At the r²SCAN level, Sn2HgO2Cl2 (C2/m) shows a cell volume per atom of 22.3 Å^3/atom.